tetragonal CaAg2GeO4 in I-42m, #121
functional: DFT-PBEsol
length of lattice vector a: 4.945 Å
c-axis lattice parameter: 9.836 Å

trigonal CdZn2S3 in P3m1, #156, neutral point defect V_Cd, supercell size: 24 atoms
functional: DFT-PBE
remark: doubtful: the moment doesn't fit the electron count, so bands are partly filled on this k-mesh
net spin magnetisation per cell: 0.776 Bohr magnetons
largest local spin magnetic moment μ_spin: 0.111 Bohr magnetons

PtCoO2 in R-3m, Fe substituting for Co, under -2.25% of biaxial strain in the (0001) plane (on the ordered crystal's own axes), 25% Fe
functional: DFT-PBE
length of lattice vector a: 2.788 Å
c-axis lattice parameter: 18.18 Å
average distance from the dopant site to its 6 nearest neighbors: 1.899 Å
volumetric strain based on volume per atom: 0.385 %

CdZnSe2 in R3m
functional: DFT-PBE
length of lattice vector a: 4.211 Å
c-axis lattice parameter: 20.80 Å

ZnSiPAs, (11-20) slab, thickness ≈ 8 Å, indices referred to the ordered cell, Sb substituted for the outermost As
functional: DFT-PBE
E_vac − EF: 4.7 eV

hexagonal TaMo3S8 in P-6m2, #187
functional: DFT (LDA)
density of states N(E) averaged over approximately EF ± 0.4 eV: 0.186 states/eV per atom

trigonal WSSe in P-3m1, #164, two-dimensional crystal, 3L
functional: DFT (LDA)
hole conductivity effective mass (directional harmonic mean): 0.688 m₀

trigonal GeSi5 in P-3m1, #164, point defect C_Ge, substitution level 1/6
functional: DFT-PBEsol
remark: doubtful: it includes the strain energy of another functional's geometry
substitution energy: 1.0 eV

hexagonal NaCuAs (11-20) in P63/mmc, #194, 8.1 Å thin film
functional: DFT-PBE
E_vac − EF: 4.4 eV

Cd3Hg2S4Se in R3m
functional: MACE-MPA-0+D3(BJ) (machine-learned potential)
B0: 54 GPa

rhombohedral GeSb2Te4 in R3m, #160, two-dimensional crystal, 1-layer
functional: rev-vdW-DF2
mean nearest-neighbour (NN) spacing: 2.979 Å
thickness t measured between outermost atomic centres: 11.10 Å
length of lattice vector a: 4.241 Å

Fe3Sn in P63/mmc, (0001) surface, 6.4 Å film
functional: DFT-PBEsol
largest local spin magnetic moment μ_spin: 2.362 Bohr magnetons

rhombohedral ordered CdS0.5Se0.5 in R-3m, #166, point defect Te_Se, substitution level 1/7
functional: DFT-PBE
density of states N(E) averaged over approximately EF ± 0.4 eV: 0.138 states/eV per atom

alpha-ScHO2 in Pnma, #62
functional: DFT-PBE
length of lattice vector a: 10.36 Å
unit cell dimension b: 3.233 Å
c-axis lattice parameter: 4.807 Å

monoclinic Na3In2CoO6 in C2/m, #12
functional: DFT-PBEsol
average volume per atom: 11 Å³/atom

trigonal LiMg2 in P-3m1, #164, point defect Ag_Mg (next to 12 Mg), substitution level 1/16
functional: MACE-MPA-0 (machine-learned potential)
substitution energy: -0.4 eV

Ge3Si3N8 in C2, O substituting for N (site 2 of 4), 1 in 16
functional: LAK
remark: doubtful: it includes the strain energy of another functional's geometry
substitution energy: -0.9 eV

orthorhombic NaO2 in Pnnm, #58
functional: DFT (r2SCAN)
density of states N(E) averaged over approximately EF ± 0.2 eV: 0.970 states/eV per atom

orthorhombic SnO in Pmn21, #31, two-dimensional crystal, 3L
functional: PBE+D3(BJ)
valence band maximum below the vacuum level: 5.0 eV
lab value: SnO (P4/nmm): ionisation energy 4.65 eV (film, p-type, measured in air, photoelectron spectroscopy in air)

orthorhombic Au4Ag (001) in Immm, #71, 7.4 Å thin film
functional: r2SCAN+D3(BJ)
remark: doubtful: it includes the strain energy of another functional's geometry
E_surf: 1.4 J/m^2

rhombohedral Ti3NbCN3 (11-20) in R3m, #160, 4.5 Å thin film
functional: DFT-PBEsol
mean nearest-neighbour (NN) spacing: 2.053 Å
film thickness (nucleus to nucleus): 3.189 Å
min. internuclear distance: 2.000 Å

antifluorite Rb2Se (111), 18.4 Å thin film
functional: DFT-PBEsol
valence band maximum below the vacuum level: 3.1 eV

Al2PBr, two-dimensional crystal
functional: DFT (r2SCAN)
electron affinity (EA): 4.2 eV

CdI2-type VTe2, two-dimensional crystal, 1-layer
functional: r2SCAN+rVV10
density of states N(E) averaged over approximately EF ± 0.2 eV: 0.609 states/eV per atom
spin polarization P close to the Fermi level: 75.09 %
largest local spin magnetic moment μ_spin: 1.603 Bohr magnetons